Formula, Space group, Case, Theory, Surface energy [J/m²]
ordered In₀.₆Ga₀.₄As₀.₈Sb₀.₂(010) surface, Cm, 8.5 Å film, HSE06, 0.52
FeIrRhSc(110) surface, F-43m, 8.7 Å film, PET-OMat-S (machine-learned potential), 1.58